Computed values

1. a-HfO2 (6.7 OH/nm²), reaction C6H9* + H2O → BuCCH + OH* at a full inhibitor layer of 1-hexyne (bound by BuCCH + OH* → C6H9* + H2O; 5.0 per nm²), 1.19 nm² cell: r²SCAN+rVV10 (remark: one patch of a glass that a learned potential made; other bonds change too; the reference surface relaxed to a lower form) length of the new O-Hf bond in the product 2.00 Å